Calculated properties

Crystal	Symmetry	Functional	Nearest neighbours (Ba–Pt) [Å]	Nearest neighbours (Ba–Br) [Å]	Nearest neighbours (Ba–I) [Å]
monoclinic Ba6Pt2IBr3	C2/m	r2SCAN+rVV10	2.98	3.30	3.46